Simulation summary

formula & space group & method & remark & result \\
\hline
AlAs2Ga2P & I-4m2 & LDA & - & elastic stiffness c13 56.41 GPa; elastic stiffness c33 124.0 GPa; elastic stiffness c44 60.10 GPa; Poisson's ratio (Voigt–Reuss–Hill average) 0.248; Vickers hardness (empirical model) 7.204 GPa; polycrystalline longitudinal sound velocity 5.630 km/s \\
NiPd2Ti & P4/mmm & PBEsol & - & elastic stiffness c13 158.1 GPa; elastic stiffness c33 301.8 GPa; elastic stiffness c44 122.7 GPa; Poisson's ratio (Voigt–Reuss–Hill average) 0.290; polycrystalline longitudinal sound velocity 5.918 km/s; transverse wave speed c_T in a polycrystalline solid 3.218 km/s \\
Sn3S2Se4 & P3m1 & rVV10 & - & elastic stiffness c13 19.37 GPa; elastic stiffness c33 32.83 GPa; elastic stiffness c44 9.31 GPa; Poisson's ratio (Voigt–Reuss–Hill average) 0.283 \\
Mg2PbSc & P4/mmm & PBEsol & - & elastic stiffness c13 27.10 GPa; elastic stiffness c33 91.50 GPa; elastic stiffness c44 43.96 GPa; Poisson's ratio (Voigt–Reuss–Hill average) 0.213; polycrystalline longitudinal sound velocity 4.326 km/s; transverse wave speed c_T in a polycrystalline solid 2.613 km/s \\
I6LuNa3 & R3 & PBEsol & - & elastic stiffness c13 11.91 GPa; elastic stiffness c33 22.57 GPa; elastic stiffness c44 7.14 GPa; Poisson's ratio (Voigt–Reuss–Hill average) 0.329; polycrystalline longitudinal sound velocity 2.265 km/s; transverse wave speed c_T in a polycrystalline solid 1.142 km/s \\
AgCuS4Sc2 & I-42m & PBEsol & - & elastic stiffness c13 64.40 GPa; elastic stiffness c33 74.67 GPa; elastic stiffness c44 10.39 GPa; Poisson's ratio (Voigt–Reuss–Hill average) 0.434; polycrystalline longitudinal sound velocity 4.782 km/s; transverse wave speed c_T in a polycrystalline solid 1.637 km/s \\
Cd4Se7Zn3 & R3m & PBEsol & - & elastic stiffness c13 38.71 GPa; elastic stiffness c33 99.86 GPa; elastic stiffness c44 16.41 GPa; Poisson's ratio (Voigt–Reuss–Hill average) 0.346; polycrystalline longitudinal sound velocity 3.829 km/s; transverse wave speed c_T in a polycrystalline solid 1.857 km/s \\
CdNi5 & P4/mmm & PBEsol & - & elastic stiffness c13 171.9 GPa; elastic stiffness c33 212.0 GPa; elastic stiffness c44 112.6 GPa; maximum atom-resolved spin moment 0.640 Bohr magnetons; Poisson's ratio (Voigt–Reuss–Hill average) 0.343; polycrystalline longitudinal sound velocity 5.331 km/s \\
BaPt2Y & P4/mmm & HSE06 & - & elastic stiffness c13 39.19 GPa; elastic stiffness c33 132.6 GPa; elastic stiffness c44 18.50 GPa; Poisson's ratio (Voigt–Reuss–Hill average) 0.324; polycrystalline longitudinal sound velocity 3.152 km/s; transverse wave speed c_T in a polycrystalline solid 1.609 km/s \\
Sr3Bi2O4Te2 & R-3m & rVV10 & - & elastic stiffness c13 26.44 GPa; elastic stiffness c33 63.47 GPa; elastic stiffness c44 13.68 GPa; Poisson's ratio (Voigt–Reuss–Hill average) 0.316; polycrystalline longitudinal sound velocity 3.412 km/s; transverse wave speed c_T in a polycrystalline solid 1.771 km/s \\
AgHf2Ti & P4/mmm & HISS & - & elastic stiffness c13 91.53 GPa; elastic stiffness c33 160.1 GPa; elastic stiffness c44 82.09 GPa; Poisson's ratio (Voigt–Reuss–Hill average) 0.264; polycrystalline longitudinal sound velocity 4.328 km/s; transverse wave speed c_T in a polycrystalline solid 2.452 km/s \\
AuK4RbSb2 & R-3m & PBEsol & - & elastic stiffness c13 5.55 GPa; elastic stiffness c33 41.28 GPa; elastic stiffness c44 2.02 GPa; Poisson's ratio (Voigt–Reuss–Hill average) 0.343 \\
Cu2Nb & I4/mmm & PBEsol & - & elastic stiffness c13 149.9 GPa; elastic stiffness c33 218.8 GPa; elastic stiffness c44 111.9 GPa; Poisson's ratio (Voigt–Reuss–Hill average) 0.344; polycrystalline longitudinal sound velocity 5.310 km/s; transverse wave speed c_T in a polycrystalline solid 2.589 km/s \\
Ca4MgSe5 & R-3m & PBEsol & - & elastic stiffness c13 34.84 GPa; elastic stiffness c33 93.90 GPa; elastic stiffness c44 40.70 GPa; Poisson's ratio (Voigt–Reuss–Hill average) 0.237; polycrystalline longitudinal sound velocity 5.027 km/s; transverse wave speed c_T in a polycrystalline solid 2.953 km/s \\
Cd4SSe2Te & P-4m2 & PBEsol+D3(BJ)-ATM & - & elastic stiffness c13 49.80 GPa; elastic stiffness c33 63.29 GPa; elastic stiffness c44 20.72 GPa; Poisson's ratio (Voigt–Reuss–Hill average) 0.380; polycrystalline longitudinal sound velocity 3.616 km/s; transverse wave speed c_T in a polycrystalline solid 1.594 km/s \\
BeCd3Se4 & I-42m & N12 & - & elastic stiffness c13 45.95 GPa; elastic stiffness c33 73.40 GPa; elastic stiffness c44 31.20 GPa; Poisson's ratio (Voigt–Reuss–Hill average) 0.318; polycrystalline longitudinal sound velocity 3.947 km/s; transverse wave speed c_T in a polycrystalline solid 2.038 km/s \\
BeCd4S5 & I-4m2 & PBEsol & - & elastic stiffness c13 59.20 GPa; elastic stiffness c33 93.41 GPa; elastic stiffness c44 28.43 GPa; Poisson's ratio (Voigt–Reuss–Hill average) 0.354; polycrystalline longitudinal sound velocity 4.537 km/s; transverse wave speed c_T in a polycrystalline solid 2.155 km/s \\
GaVO4 & I41/a & HSE06 & doubtful: it relaxed to a cell whose proportions differ from the given one's by over 8% & elastic stiffness c13 14.97 GPa; elastic stiffness c33 10.59 GPa; elastic stiffness c44 11.42 GPa; Poisson's ratio (Voigt–Reuss–Hill average) 0.225; polycrystalline longitudinal sound velocity 4.321 km/s; transverse wave speed c_T in a polycrystalline solid 2.575 km/s \\
Ag2LaZn & R-3m & HSE06 & - & elastic stiffness c13 42.03 GPa; elastic stiffness c33 75.09 GPa; elastic stiffness c44 23.16 GPa; Poisson's ratio (Voigt–Reuss–Hill average) 0.331; polycrystalline longitudinal sound velocity 3.484 km/s; transverse wave speed c_T in a polycrystalline solid 1.752 km/s \\
Al3Ir2Mn & P4/mmm & PBEsol & - & elastic stiffness c13 144.7 GPa; elastic stiffness c33 273.1 GPa; elastic stiffness c44 143.0 GPa; maximum atom-resolved spin moment 1.623 Bohr magnetons; Poisson's ratio (Voigt–Reuss–Hill average) 0.264; polycrystalline longitudinal sound velocity 5.690 km/s \\
O6PbSrW & P312 & PBEsol & - & elastic stiffness c13 47.71 GPa; elastic stiffness c33 79.66 GPa; elastic stiffness c44 30.87 GPa; Poisson's ratio (Voigt–Reuss–Hill average) 0.334; polycrystalline longitudinal sound velocity 4.204 km/s; transverse wave speed c_T in a polycrystalline solid 2.101 km/s \\
V2In & I4/mmm & r2SCAN & - & elastic stiffness c13 91.92 GPa; elastic stiffness c33 215.4 GPa; elastic stiffness c44 111.5 GPa; Poisson's ratio (Voigt–Reuss–Hill average) 0.238; polycrystalline longitudinal sound velocity 5.952 km/s; transverse wave speed c_T in a polycrystalline solid 3.488 km/s \\
Ir2TaV & I-4m2 & PBEsol & - & elastic stiffness c13 220.1 GPa; elastic stiffness c33 416.2 GPa; elastic stiffness c44 121.1 GPa; Poisson's ratio (Voigt–Reuss–Hill average) 0.343; polycrystalline longitudinal sound velocity 4.996 km/s; transverse wave speed c_T in a polycrystalline solid 2.442 km/s \\
Hf2C & R-3m & r2SCAN & - & elastic stiffness c13 67.03 GPa; elastic stiffness c33 258.1 GPa; elastic stiffness c44 30.10 GPa; Poisson's ratio (Voigt–Reuss–Hill average) 0.326; polycrystalline longitudinal sound velocity 4.138 km/s; transverse wave speed c_T in a polycrystalline solid 2.103 km/s \\